With DFT (r2SCAN), we obtain for tetragonal ordered CaNi2As1.5P0.5 (P-4m2) a wavelength of the reflectance dip of 440 nm and a reflectance at the dip minimum of 30 %.
With DFT (r2SCAN), we obtain for cubic NbCoRuAl (F-43m) a wavelength of the reflectance dip of 630 nm and a reflectance at the dip minimum of 46 %.
Calculations on tetragonal LaCuGeN (P4/nmm) with DFT (r2SCAN) yield a wavelength of the reflectance dip of 500 nm and a reflectance at the dip minimum of 25 %.
Calculations on SrCuGa2Al (I-4m2) with DFT (r2SCAN) yield a wavelength of the reflectance dip of 740 nm and a reflectance at the dip minimum of 40 %.
Calculations on tetragonal CaLa3Au4 (I4/mmm) with DFT (r2SCAN) yield a wavelength of the reflectance dip of 400 nm and a reflectance at the dip minimum of 22 %.
With DFT (r2SCAN), we obtain for La3PdZn2 (P4/mmm) a wavelength of the reflectance dip of 580 nm and a reflectance at the dip minimum of 55 %.
Calculations on cubic Cs4Au3 (I-43d) with DFT (r2SCAN) yield a wavelength of the reflectance dip of 650 nm and a reflectance at the dip minimum of 2 %.
Calculations on hexagonal Ti3Rh2In3 (P-62m) with DFT (r2SCAN) yield a wavelength of the reflectance dip of 390 nm and a reflectance at the dip minimum of 47 %.
Calculations on BiCoRhO6 (P312) with r²SCAN+U yield a wavelength of the reflectance dip of 560 nm and a reflectance at the dip minimum of 16 %.
Calculations on SrMgAg4Al2 (R-3m) with DFT (r2SCAN) yield a wavelength of the reflectance dip of 490 nm and a reflectance at the dip minimum of 51 %.
With DFT (r2SCAN), we obtain for tetragonal Zn6InGa2 (P4/mmm) a wavelength of the reflectance dip of 520 nm and a reflectance at the dip minimum of 80 %.
With DFT (r2SCAN), we obtain for hexagonal ErIr3B2 (P6/mmm) a wavelength of the reflectance dip of 680 nm and a reflectance at the dip minimum of 51 %.
Calculations on Ti2PdCu3Al2 (P-4m2) with DFT (r2SCAN) yield a wavelength of the reflectance dip of 420 nm and a reflectance at the dip minimum of 38 %.
Calculations on Cu11Ga3 (Amm2) with DFT (r2SCAN) yield a wavelength of the reflectance dip of 410 nm and a reflectance at the dip minimum of 40 %.
Calculations on tetragonal TiRhCuZn (I-4m2) with DFT (r2SCAN) yield a wavelength of the reflectance dip of 400 nm and a reflectance at the dip minimum of 50 %.
Calculations on Sc2HfRh5B2 (P4/mbm) with DFT (r2SCAN) yield a wavelength of the reflectance dip of 500 nm and a reflectance at the dip minimum of 41 %.